First-principles data

calcium yttrium niobium oxide Ca2YNbO6 (P21/c), (001)-oriented surface; r2SCAN meta-GGA; surface energy γ 1.19 J/m²
Mg7SiN6 (Ibam), (010)-oriented surface; r2SCAN meta-GGA; surface energy γ 1.66 J/m²
titanium tin sulfide TiSnS2 (R-3m), (0001)-oriented surface; r2SCAN meta-GGA; surface energy γ 0.30 J/m²
ThSc2Co9 (R-3m), (10-10) surface; r2SCAN meta-GGA; surface energy γ 1.97 J/m²
Ge3Te4 (R-3m), (01-18)-oriented surface; r2SCAN+rVV10; surface energy γ 0.35 J/m²
Cd3Te2S (Cc), (101) surface; r2SCAN meta-GGA; surface energy γ 0.31 J/m²
MgB2C2 (Pnnm), (010) surface; r2SCAN meta-GGA; surface energy γ 1.51 J/m²
copper zinc indium sulfide Cu2ZnIn2S5 (C2221), (401)-oriented surface; r2SCAN meta-GGA; surface energy γ 0.55 J/m²
luzonite-type Ga3InP4, (331)-oriented surface; r2SCAN meta-GGA (remark: may be polar); surface energy γ 1.03 J/m²
tin oxide SnO (Cmce), (001)-oriented surface; r2SCAN+rVV10; surface energy γ 0.21 J/m²
L21 MnNi2Ge, (111)-oriented surface; r2SCAN meta-GGA; surface energy γ 1.76 J/m²
SrY2O2 (I4/mmm), (105) surface; r2SCAN+rVV10; surface energy γ 0.80 J/m²
LaAuCd (P-62m), (10-11) surface; DFT (PBEsol); surface energy γ 1.05 J/m²
SnCdGeAsP (P1), (01-1)-oriented surface; r2SCAN meta-GGA (remark: may be polar); surface energy γ 0.71 J/m²
Th6N5 (C2/m), (11-1) surface; r2SCAN meta-GGA; surface energy γ 1.37 J/m²
delta-TaN (Fm-3m), (311)-oriented surface; r2SCAN meta-GGA (remark: perhaps lowered by a distortion); surface energy γ 1.20 J/m²
Hf2Hg (I4/mmm), (105) surface; r2SCAN+rVV10; surface energy γ 1.96 J/m²
titanium palladium germanide TiPdGe (P-62m), (10-10)-oriented surface; r2SCAN meta-GGA; surface energy γ 1.79 J/m²
sodium lithium telluride NaLiTe (Pnma), (101)-oriented surface; r2SCAN+rVV10; surface energy γ 0.47 J/m²
copper scandium sulfide CuScS2 (R-3m), (0001)-oriented surface; r2SCAN meta-GGA; surface energy γ 0.17 J/m²
Y2Ga intermetallic (Pnma), (201)-oriented surface; r2SCAN+rVV10; surface energy γ 1.26 J/m²
TiTa3C4 (I4/mmm), (100) surface; r2SCAN meta-GGA; surface energy γ 1.78 J/m²
OsAl3 intermetallic (P42/mnm), (111)-oriented surface; r2SCAN meta-GGA (remark: may be polar); surface energy γ 1.79 J/m²
lithium barium antimonide LiBaSb (P63/mmc), (20-21)-oriented surface; r2SCAN+rVV10 (remark: may be polar); surface energy γ 0.72 J/m²
BiMg2InN4 (Pmn21), (210) surface; r2SCAN meta-GGA; surface energy γ 1.49 J/m²
SrMgNiP2O8 (P-1), (01-1)-oriented surface; r2SCAN+U; surface energy γ 0.57 J/m²
Ti6CrCo5 intermetallic (Cmmm), (112)-oriented surface; r2SCAN meta-GGA; surface energy γ 2.52 J/m²
yttrium zinc nitride Y3ZnN (Pm-3m), (100)-oriented surface; r2SCAN meta-GGA; surface energy γ 1.07 J/m²
Cu2SiTe3 (Cc), (13-3) surface; r2SCAN meta-GGA (remark: may be polar); surface energy γ 0.36 J/m²
Ti6Sn2O (I4/mmm), (111) surface; r2SCAN meta-GGA; surface energy γ 1.42 J/m²
wurtz-kesterite SnZnLi2Se4, (032)-oriented surface; r2SCAN+rVV10 (remark: perhaps lowered by a distortion); surface energy γ 0.45 J/m²
tetragonal W5Si3, (001)-oriented surface; r2SCAN meta-GGA; surface energy γ 2.43 J/m²